Simulation summary

BaIn2O4 (P21/c, no. 14), In vacancy (V(In)), at (0.44, 0.25, 0.45), Wyckoff 4e, for the growth condition that minimizes the defect's E_f; r²SCAN with HSE06 band edges; formation energy (charge +3, Fermi level at VBM) 1.69 eV; formation energy (charge +2, Fermi level at VBM) 2.05 eV; formation energy (charge +1, Fermi level at VBM) 2.68 eV; formation energy (charge 0, Fermi level at VBM) 3.55 eV; formation energy (charge -3, Fermi level at VBM) 7.57 eV